DFT results

Task: estimate the r²SCAN result for Zr2SiGeO8 (I-4m2).
Answer: volume 11.4 Å³/atom